InGa4N5 [R3m], +3% biaxial strain in the (0001) plane by DFT (PBEsol) => electron effective mass 0.10 electron masses
HgZnS2 [Cm], +1.6% equibiaxial strain in (001) by DFT (PBE) => electron effective mass 0.06 electron masses
Li2VNbO6 [R-3] by DFT (PBEsol) (remark: doubtful) => electron effective mass 0.55 electron masses
GaAsP2Se6 [P2_1] by DFT (PBEsol) => electron effective mass 0.62 electron masses
HfPtS4 [P2/m] by DFT (LDA) => electron effective mass 0.43 electron masses
PbSrF2I2 [R-3m] by PBE+D3 => electron effective mass 1.41 electron masses
PbCdSe2 [R-3m] by DFT (r2SCAN) => electron effective mass 0.20 electron masses
YGaN2 [P3m1] by DFT (LDA) => electron effective mass 0.16 electron masses
Li7SbO6 [R3], under +2.4% shear between [1-100] and [11-20] by DFT (PBEsol) => electron effective mass 0.65 electron masses
CsHgAs3O6 [R3], +2% equibiaxial strain in (0001) by DFT (r2SCAN) (remark: doubtful: two programs disagree under PBEsol) => electron effective mass 1.15 electron masses
MgHgZn2Te4 [P-4m2] by SCAN => electron effective mass 0.09 electron masses
PbMgSb4O12 [P-31m] by vdW-DF-C09 => electron effective mass 0.35 electron masses
TiSn3S8, isolated sheet, same cell size and shape as ZrSn3S8 by DFT (r2SCAN) => electron effective mass 0.48 electron masses
In2SbI, sheet by vdW-DF-C09 => electron effective mass 0.67 electron masses
Sn5Ge3O8 [Imm2], +2.25% equibiaxial strain in (001) by DFT (r2SCAN) => electron effective mass 0.27 electron masses
smithsonite (ZnCO3) [R-3c], -1.5% equibiaxial strain in (10-10) by DFT (PBE) => electron effective mass 0.67 electron masses